According to PBEsol+D3(BJ), Mg substituting for Sn in Au3SnSb2 (I4/mmm) (1 in 5) has a density of states within about 0.4 eV of the Fermi energy of 0.423 states/eV per atom. At the r2SCAN meta-GGA level, the neutral Sb vacancy ($\mathrm{V_{Sb}}$) in As$_{2}$La$_{4}$SbTe (P2/m, #10) (calculated in a cell of 32 atoms) shows a density of states within about 0.4 eV of the Fermi energy of 0.435 states/eV per atom. At the HISS level, A15 Nb3Al (Pm-3n) shows a density of states within about 0.4 eV of the Fermi energy of 0.985 states/eV per atom. According to optPBE-vdW, BaAu4Bi (F-43m) (remark: doubtful) has a density of states within about 0.4 eV of the Fermi energy of 0.346 states/eV per atom. According to HSE06 hybrid DFT, the neutral Ti vacancy ($\mathrm{V_{Ti}}$) (site 2 of 2) in AlCo$_{2}$Cu$_{2}$GaTi$_{2}$ (P$\bar{4}$m2, #115) (calculated in a cell of 32 atoms) has a density of states within about 0.4 eV of the Fermi energy of 0.541 states/eV per atom. At the GGA-PBEsol level, a neutral Hf-on-Ta antisite in HfZr2TaN4 (P-6m2) (32-atom cell) shows a density of states within about 0.4 eV of the Fermi energy of 0.309 states/eV per atom. At the r2SCAN meta-GGA level, Ge replacing N ($\mathrm{Ge_{N}}$) in Al$_{2}$NP (P$\bar{4}$m2, #115) (sublattice concentration 1/8) shows a density of states within about 0.4 eV of the Fermi energy of 0.093 states/eV per atom. According to HSE06 hybrid DFT, Re replacing Au ($\mathrm{Re_{Au}}$) in Au$_{2}$Nb (P6/mmm, #191) (16.7% Re substitution) has a density of states within about 0.4 eV of the Fermi energy of 0.556 states/eV per atom. At the r2SCAN+SOC level, a neutral Au vacancy (site 2 of 2) in Mg2Sc2Au2AgZn (P-4m2) (32-atom cell) shows a density of states within about 0.4 eV of the Fermi energy of 0.521 states/eV per atom. At the BEEF-vdW level, Mg substituting for Ni in Ni (Fm-3m) (1 in 27) shows a density of states within about 0.4 eV of the Fermi energy of 1.486 states/eV per atom, a spin polarization near E$_{F}$ of -67.99 %, a net μ$_{spin}$ per cell of 15.3 μB and a largest local spin magnetic moment μ$_{spin}$ of 0.653 μB. According to r2SCAN+rVV10, BCuSc (Cmcm, #63) has a density of states within about 0.4 eV of the Fermi energy of 0.345 states/eV per atom. According to GGA-PBEsol, Au replacing Cu ($\mathrm{Au_{Cu}}$) in AgCo$_{9}$Cu$_{2}$ (C2/m, #12) (sublattice concentration 1/8) has a density of states within about 0.4 eV of the Fermi energy of 1.187 states/eV per atom, a spin polarization near E$_{F}$ of -74.21 %, a net μ$_{spin}$ per cell of 60.83 μB and a largest local spin magnetic moment μ$_{spin}$ of 1.774 μB. At the DFT-LDA level, Rh substituting for Au in beta-Ti3Au (Pm-3n) (1 in 8) shows a density of states within about 0.4 eV of the Fermi energy of 1.180 states/eV per atom. At the WC level, ZnSn4 (C2/c) shows a density of states within about 0.4 eV of the Fermi energy of 0.471 states/eV per atom. According to BEEF-vdW, Co substituting for Cu in NbPd6Cu (P4/mmm) (1 in 4) has a density of states within about 0.4 eV of the Fermi energy of 0.779 states/eV per atom, a spin polarization near E$_{F}$ of -12.40 %, a net μ$_{spin}$ per cell of 2.979 μB and a largest local spin magnetic moment μ$_{spin}$ of 2.139 μB. At the HSE06 hybrid DFT level, Sn substituting for Ga (4-fold site) in Y2AgCu4Ga3 (C222) (1 in 9) shows a density of states within about 0.4 eV of the Fermi energy of 0.429 states/eV per atom. At the BLYP level, Sn$_{3}$Te$_{10}$V$_{2}$ (C2/m, #12) shows a density of states within about 0.4 eV of the Fermi energy of 0.667 states/eV per atom, a spin polarization near E$_{F}$ of 19.91 % and a largest local spin magnetic moment μ$_{spin}$ of 1.187 μB. According to HSE06 hybrid DFT, PdPt$_{2}$ (I4/mmm, #139) has a density of states within about 0.4 eV of the Fermi energy of 1.140 states/eV per atom. At the rMGGAC level, CaPd2Sn (P63/mmc) shows a density of states within about 0.4 eV of the Fermi energy of 0.487 states/eV per atom. At the GGA-PBEsol level, Al$_{4}$Ga$_{3}$Sr$_{2}$Zn (P$\bar{4}$m2, #115) shows a density of states within about 0.4 eV of the Fermi energy of 0.255 states/eV per atom. At the r2SCAN meta-GGA level, Fe replacing Co ($\mathrm{Fe_{Co}}$) (4-fold site) in B$_{2}$Co$_{5}$P (Fmmm, #69) (sublattice concentration 1/20) shows a density of states within about 0.4 eV of the Fermi energy of 0.590 states/eV per atom, a spin polarization near E$_{F}$ of -42.84 %, a net μ$_{spin}$ per cell of 23.33 μB and a largest local spin magnetic moment μ$_{spin}$ of 2.852 μB. At the optB86b-vdW level, Ge$_{2}$Ti$_{3}$ (P4/mbm, #127) shows a density of states within about 0.4 eV of the Fermi energy of 0.842 states/eV per atom. According to HSE06+D3(BJ), F replacing N ($\mathrm{F_{N}}$) (3-fold site) in ditungsten trinitride (P6$_{3}$/mmc, #194) (sublattice concentration 1/24) has a density of states within about 0.4 eV of the Fermi energy of 0.220 states/eV per atom. At the rev-vdW-DF2 level, MoNb$_{2}$Se$_{8}$W (Pm, #6) shows a density of states within about 0.4 eV of the Fermi energy of 0.427 states/eV per atom and an energy of mixing ΔE$_{mix}$ (reference states: NbMoSe$_{4}$ and NbWSe$_{4}$, both in space group R3m) of -0.969 meV atom⁻¹. At the rVV10 level, Bi replacing W ($\mathrm{Bi_{W}}$) (site 2 of 3) in Se$_{6}$TaTe$_{2}$W$_{3}$ (Pmm2, #25) (sublattice concentration 1/6) shows a density of states within about 0.4 eV of the Fermi energy of 0.428 states/eV per atom. At the r2SCAN meta-GGA level, Pb replacing Sb ($\mathrm{Pb_{Sb}}$) (4-fold site) in PdSb$_{2}$U (P4/nmm, #129) (sublattice concentration 1/16) shows a density of states within about 0.4 eV of the Fermi energy of 0.714 states/eV per atom, a spin polarization near E$_{F}$ of -3.71 %, a net μ$_{spin}$ per cell of 0.344 μB and a largest local spin magnetic moment μ$_{spin}$ of 2.300 μB. At the r2SCAN meta-GGA level, a neutral Ge vacancy (10-fold site) in BaRh6Ge4 (P-6m2) (33-atom cell) shows a density of states within about 0.4 eV of the Fermi energy of 0.522 states/eV per atom. According to DFT-LDA, BaGaPtSn$_{2}$ (I4mm, #107) has a density of states within about 0.4 eV of the Fermi energy of 0.354 states/eV per atom. At the optB88-vdW level, a neutral W self-interstitial ($\mathrm{W_{i}}$) in S$_{5}$Se$_{5}$Ta$_{2}$W$_{3}$ (Cm, #8) (calculated in a cell of 30 atoms) shows a density of states within about 0.4 eV of the Fermi energy of 0.262 states/eV per atom. According to r2SCAN+SOC, Au replacing Cu ($\mathrm{Au_{Cu}}$) in Cu$_{3}$Ge$_{2}$Sc$_{3}$Si (P31m, #157) (sublattice concentration 1/9) has a density of states within about 0.4 eV of the Fermi energy of 0.208 states/eV per atom. At the HSE06 hybrid DFT level, VW5Mo6 (Immm) shows a density of states within about 0.4 eV of the Fermi energy of 0.361 states/eV per atom. At the r2SCAN meta-GGA level, a neutral Sc interstitial in ScAg8 (I4/mmm) (27-atom cell) shows a density of states within about 0.4 eV of the Fermi energy of 0.484 states/eV per atom.